HSE06+D3(BJ) gives orthorhombic SiSe2 in Ibam a calculated widest gap near the Fermi level of 2.678 eV and a calculated gap between filled and empty levels of 2.678 eV. In experiments on SiSe2 (phase not stated), the band gap is 2.4 eV.

PBEsol+DMFT predicts that K3Cu2O4 in Cmcm, #63 has a largest lasting moment of a d shell in the paramagnet of 0.760 μB and a largest instantaneous moment of a d shell of 0.905 μB.